Simulation summary

We ran DFT (r2SCAN) on Cu3Au-type PdCu3 (at a pressure of 1.5 GPa) and found that its electronic density of states near the Fermi level (within about 0.2 eV) is 0.363 states/eV per atom and its mean Fermi velocity ⟨v_F⟩ is 7.336 10⁵ m/s.